According to r2SCAN, Pt_Hf in hafnon (hafnium(IV) silicate) has a nearest-neighbor Pt-O distance (charge state -2) of 2.10 Å, an off-center displacement of Pt (charge state -2) of 0.00 Å, a nearest-neighbor Pt-O distance (charge state -4) of 1.96 Å and an off-center displacement of Pt (charge state -4) of 1.51 Å.